{"compound": "C substituting for Si at the (111) twin boundary in MnP-type NiSi", "system": "0.88 solute atoms per nm²", "method": "RPBE", "remark": "not checked against measurements", "minimum E_seg with respect to an equivalent bulk NiSi site (negative if bound) [eV]": -1.06}
{"compound": "Si(100)-2×1 surface with one NH2 and one H per dimer and all NH2 groups aligned on one side of the row", "system": "reaction N-H* + AlCl3 → N-AlCl2* + HCl (first ligand exchange), computational cell spanning 1.18 nm^2", "method": "rev-vdW-DF2//r2SCAN+rVV10", "remark": "not checked against measurements", "E_ads before reaction (negative = bound) [eV]": -2.00, "overall reaction energy ΔE (isolated reactants → isolated products) [eV]": -0.74, "ΔE_rxn (separated reactants → separated products, best site found) [eV]": -0.79, "pre-desorption reaction energy E_rxn (vs. separated reactants) [eV]": -1.11, "ΔE_des (gaseous product) [eV]": 0.37}